Crystal  Symmetry  System  Method  Result
Na2AuSb  Cmcm  temperature: 600, carriers: electrons, doping: 19  r2SCAN  μe (AMSET, 600 K, second-best axis) 28 cm2/V·s; fraction of electron scattering due to polar phonons in the pure crystal at 600 K 96 %; inverse electron lifetime due to polar phonons in the impurity-free crystal at 600 K 80.1 per ps; AMSET carrier mobility at an n-type doping level of 10¹⁹ cm⁻³ and T = 600 K 74 cm2/V·s; electron conductivity σn at 600 K (10¹⁹ electrons/cm³, AMSET) 120 S/cm; maximum n-type power factor along the best axis at 600 K (AMSET) 43.9 μW/(cm K²)
Ba2GeAs2P2  #24  temperature: 600, carriers: electrons, doping: 19  r2SCAN  μe (AMSET, 600 K, second-best axis) 5 cm2/V·s; fraction of electron scattering due to polar phonons in the pure crystal at 600 K 96 %; inverse electron lifetime due to polar phonons in the impurity-free crystal at 600 K 251.7 per ps; AMSET carrier mobility at an n-type doping level of 10¹⁹ cm⁻³ and T = 600 K 5 cm2/V·s; electron conductivity σn at 600 K (10¹⁹ electrons/cm³, AMSET) 9 S/cm; maximum n-type power factor along the best axis at 600 K (AMSET) 17.9 μW/(cm K²)
Sb2Te3  #62  temperature: 600, carriers: electrons, doping: 19  r2SCAN  μe (AMSET, 600 K, second-best axis) 58 cm2/V·s; fraction of electron scattering due to polar phonons in the pure crystal at 600 K 91 %; inverse electron lifetime due to polar phonons in the impurity-free crystal at 600 K 75.6 per ps; AMSET carrier mobility at an n-type doping level of 10¹⁹ cm⁻³ and T = 600 K 59 cm2/V·s; electron conductivity σn at 600 K (10¹⁹ electrons/cm³, AMSET) 97 S/cm; deformation potential constant E1 for electrons 2.3 eV
Au3AsS3  #161  temperature: 600, carriers: electrons, doping: 19  r2SCAN  μe (AMSET, 600 K, second-best axis) 97 cm2/V·s; fraction of electron scattering due to polar phonons in the pure crystal at 600 K 80 %; inverse electron lifetime due to polar phonons in the impurity-free crystal at 600 K 29.6 per ps; AMSET carrier mobility at an n-type doping level of 10¹⁹ cm⁻³ and T = 600 K 65 cm2/V·s; electron conductivity σn at 600 K (10¹⁹ electrons/cm³, AMSET) 104 S/cm; maximum n-type power factor along the best axis at 600 K (AMSET) 52.8 μW/(cm K²)
HgS  #62  temperature: 600, carriers: electrons, doping: 19  r2SCAN  μe (AMSET, 600 K, second-best axis) 15 cm2/V·s; fraction of electron scattering due to polar phonons in the pure crystal at 600 K 95 %; inverse electron lifetime due to polar phonons in the impurity-free crystal at 600 K 303.9 per ps; AMSET carrier mobility at an n-type doping level of 10¹⁹ cm⁻³ and T = 600 K 11 cm2/V·s; electron conductivity σn at 600 K (10¹⁹ electrons/cm³, AMSET) 18 S/cm; maximum n-type power factor along the best axis at 600 K (AMSET) 20.7 μW/(cm K²)